Relaxed structures from a DFT study of the gas-phase ligand exchange SiH(CH3)2(N(CH3)2) + Al(CH3)3 → Si(CH3)3(N(CH3)2) + AlH(CH3)2

They can include metastable forms and fragments. Learned potentials proposed many of the starting structures.

The reactants' complex (1 Al, 7 C, 22 H, 1 N and 1 Si atoms, singlet), relaxed in ωB97X-D3(BJ):
32
pbc="F F F"
C -1.809 0.214 1.007
H -1.694 -0.036 2.07
H -1.852 1.307 0.911
H -2.756 -0.219 0.641
N -0.649 -0.305 0.245
C -0.474 -1.748 0.516
H 0.326 -2.153 -0.116
H -1.407 -2.305 0.327
H -0.183 -1.893 1.567
Si -0.883 0.03 -1.51
H -1.334 1.438 -1.575
C 0.672 -0.258 -2.48
H 1.021 -1.298 -2.392
H 1.486 0.409 -2.171
H 0.45 -0.069 -3.543
C -2.234 -1.086 -2.16
H -3.167 -1.013 -1.581
H -1.919 -2.141 -2.178
H -2.467 -0.794 -3.197
Al 1.036 0.673 0.97
C 2.555 -0.519 0.524
H 2.652 -0.838 -0.527
H 3.491 0.017 0.769
H 2.56 -1.433 1.144
C 0.961 2.437 0.067
H 1.157 2.442 -1.019
H 1.743 3.073 0.522
H 0.007 2.971 0.224
C 0.702 0.754 2.923
H 1.637 1.08 3.415
H -0.074 1.479 3.224
H 0.444 -0.217 3.384
